Crystal & Space group & Functional & Lattice constant a [Å] & Length of lattice vector c [Å] & Theoretical density [g/cm3] & Mean nearest-neighbour distance [Å] & Separation of the closest pair of atoms [Å] \\
\hline
Zn2CaGe2 & P4/nmm, No. 129 & GGA-PBEsol & 4.224 & 10.54 & 5.580 & 2.625 & 2.404 \\